Calculated properties

compound  space group  case  functional  relative coherence contribution to the lattice thermal conductivity at 300 K (BTE, r2SCAN, one element's mass changed) [%]  Γ_4ph/Γ_total of heat-carrying phonons at 300 K (r2SCAN, BTE, mass of one element changed) [%]  Λ50 at 300 K (phonon BTE, r2SCAN, mass of one element changed) [nm]  BTE-calculated LTC along the a axis at 300 K using r2SCAN with one element assigned a different mass [W m-1 K-1]  phonon thermal conductivity along the b axis at T = 300 K from r²SCAN Boltzmann transport calculations with the mass of one atomic species modified [W m-1 K-1]  r²SCAN Boltzmann transport lattice thermal conductivity κ_lat along c at 300 K with an artificial mass for one element [W m-1 K-1]
Ba4ZrN4  P-1  temperature: 300, grain: 20, mass of: Ba, mass: 56.4  Boltzmann equation in r2SCAN, with Ba's mass set to 56.4  42.85  21.3  5.3  1.38  1.22  1.35
CaCd4O5  I4/m  temperature: 300, mass of: Ca, mass: 112.4  Boltzmann equation in r2SCAN, with Ca's mass set to 112.4  5.62  15.1  75.2  9.96  9.96  9.33
Al4GeSb2Te  I-42m  temperature: 300, mass of: Al, mass: 69.7  Boltzmann equation in r2SCAN+rVV10, with Al's mass set to 69.7  0.55  11.1  176.1  17.72  17.72  16.85
InNaTe4Zn2  I-42m  temperature: 300, mass of: Na, mass: 6.9  Boltzmann equation in r2SCAN+rVV10, with Na's mass set to 6.9  4.62  22.2  17.2  1.85  1.85  1.42
As2CaMgZn  P3m1  temperature: 300, mass of: Ca, mass: 24.3  Boltzmann equation in r2SCAN+rVV10, with Ca's mass set to 24.3  2.05  7.4  34.3  5.24  5.24  3.74
Sr2PCl  R-3m  temperature: 300, mass of: Cl, mass: 79.9  Boltzmann equation in r2SCAN+rVV10, with Cl's mass set to 79.9  4.11  25.0  8.0  2.09  2.09  1.46
AgInS2  P-4m2  temperature: 300, mass of: Ag, mass: 63.5  Boltzmann equation in r2SCAN, with Ag's mass set to 63.5  5.32  45.3  10.2  1.91  1.91  1.22
Nb4O10Sr  P1  temperature: 300, mass of: Nb, mass: 180.9  Boltzmann equation in r2SCAN, with Nb's mass set to 180.9  11.80  3.5  33.0  3.77  3.69  2.57